1. AuLa5S8 [No. 82]: vdW-DF-cx (remark: doubtful: it includes the strain energy of another functional's geometry) E_form -2.06 eV atom⁻¹
2. CoGaS [Pmn21]: DFT (r2SCAN) E_form -0.32 eV atom⁻¹
3. ZrTa2C [P63/mmc]: SCAN+rVV10 (remark: doubtful: it includes the strain energy of another functional's geometry) E_form -0.33 eV atom⁻¹
4. ZrZn2O4 [No. 55]: LAK (remark: doubtful: it includes the strain energy of another functional's geometry) E_form -2.57 eV atom⁻¹